First-principles data

Ga substituting for Zn (site 2 of 3) in Ba2Zn4In3Sn in C222 (1 in 12) was studied in PBEsol, where its substitution energy E_sub equals -0.34 eV. the (11-20) AgZnGa surface in P3m1 (7.3 Å film) was studied in r2SCAN, where its density of states N(E) averaged over approximately EF ± 0.2 eV equals 0.378 states/eV per atom. Within vdW-DF-cx, the (1 1 0) ScZrRuGa surface in P4mm (11.5 Å film) is found to have an electron work function of 4.23 eV. Within HSE06, the Mo_{Nb} defect (12-fold site) in Be2Nb3 in P4/mbm (1 in 18) (remark: doubtful: it includes the strain energy of another functional's geometry) is found to have a substitution energy E_sub of -0.33 eV.